Simulation summary

The reaction Ru(EtCp)2 → C14H17Ru* + H* (by C-H scission; Ru(EtCp)2 = bis(ethylcyclopentadienyl)ruthenium) at a full inhibitor layer of butylphosphonic acid (bound by BuPO3H2 → PC4H10O3* + ½ H2; 5.7 per nm²), less one molecule per cell, on clean Ru(0001) surface (1.57 nm² cell, gas at 10 Pa) was studied in transition-state theory on optB88-vdW//r2SCAN+rVV10 (remark: not checked against measurements; assumes that the H is carried off; the reference layer relaxed to a lower form; with estimated vibrations), where its log10 of the net rate per site in s⁻¹ at 150 °C, ignoring competing reactions equals -13.9, its log10 of the net rate per site in s⁻¹ at 250 °C, ignoring competing reactions equals -11.6 and its log10 of the net rate per site in s⁻¹ at 350 °C, ignoring competing reactions equals -10.0.
The reaction N-H* + MoCl5 → N-MoCl4* + HCl at a full inhibitor layer of dichlorodimethylsilane (bound by SiMe2Cl2 + H* → SiC2H6Cl* + HCl; 2.6 per nm²), less one molecule per cell, on NH2/NH-terminated amorphous Si3N4 (4.3 NH2/nm², 4.3 NH/nm²) (1.16 nm² cell, gas at 10 Pa) was studied in transition-state theory on HSE06-D3(BJ)//r2SCAN+rVV10 (remark: not checked against measurements; its edge-sharing tetrahedra may be unusually reactive; one patch of a glass that a learned potential made; the slab has a lower form; with estimated vibrations), where its log10 of the net rate per site in s⁻¹ at 250 °C, ignoring competing reactions equals 0.8, its log10 of the net rate per site in s⁻¹ at 400 °C, ignoring competing reactions equals 0.1 and its log10 of the net rate per site in s⁻¹ at 550 °C, ignoring competing reactions equals -0.2.
Within transition-state theory on ωB97M-V//r2SCAN+rVV10, the reaction O-H* + SiMe2(C2H4CF3)(NMe2) → O-SiMe2(C2H4CF3)* + HNMe2 (SiMe2(C2H4CF3)(NMe2) = (dimethylamino)dimethyl(3,3,3-trifluoropropyl)silane) on methylated amorphous SiO2 (a model of SiOCH), with 2.8 Si-CH3 and 1.4 OH per nm² (1.45 nm² cell, gas at 10 Pa) (remark: r2SCAN+rVV10 missed its lab check on sticking probabilities; one patch of a glass that a learned potential made; the slab may have a lower form) is found to have a log10 of the net rate per site in s⁻¹ at 150 °C, ignoring competing reactions of 0.5, a log10 of the net rate per site in s⁻¹ at 250 °C, ignoring competing reactions of -0.2, a log10 of the net rate per site in s⁻¹ at 350 °C, ignoring competing reactions of -0.8 and a log10 of the net rate per site in s⁻¹ at 450 °C, ignoring competing reactions of -1.1.
The reaction Cl* + PH2(tBu) → PH(tBu)* + HCl (PH2(tBu) = (tert-butyl)phosphine) on Si(100)-(2×1), with one Cl on each dimer atom (1.18 nm² cell, gas at 10 Pa) was studied in transition-state theory on HSE06-D3(BJ)//r2SCAN+rVV10 (remark: r2SCAN+rVV10 missed its lab check on sticking probabilities; a higher saddle may lie on the way; the saddle may be that of another motion), where its log10 of the net rate per site in s⁻¹ at 150 °C, ignoring competing reactions equals -10.0, its log10 of the net rate per site in s⁻¹ at 250 °C, ignoring competing reactions equals -8.4, its log10 of the net rate per site in s⁻¹ at 350 °C, ignoring competing reactions equals -7.2 and its log10 of the net rate per site in s⁻¹ at 450 °C, ignoring competing reactions equals -6.4.